| formula | symmetry | functional | result |
|---|---|---|---|
| LiBa2Ag4Al5 | Amm2 | r²SCAN | permittivity at 633 nm (ε1) -2.5; permittivity at 633 nm (ε2) 25 |
| monoclinic NaScSiS₄ | P2₁/m | r2SCAN shifted to the HSE06 gap | refractive index at 589 nm (nearly perpendicular to the ab plane) 2.31; refractive index at 589 nm (along b) 2.35; refractive index at 589 nm (at 7° from a) 2.45 |
| tetragonal RaMnSbF | P4/nmm | r2SCAN+rVV10 | sizes of spin moments (with spin-orbit coupling, Mn) 4.20 μB |
| monoclinic Ca₂PtInO₆ | P2₁/c | r²SCAN | magnetisation 0.085 T; spin polarisation at Fermi level -55 % |